PBEsol+DMFT predicts that AlFeOsTi (F-43m, No. 216) has a highest long-lived on-site d-electron moment in the paramagnetic (PM) phase of 0.628 Bohr magnetons, a largest instantaneous d-shell magnetic moment of 1.825 Bohr magnetons and a quasi-particle mass in units of the bare band mass of 1.489.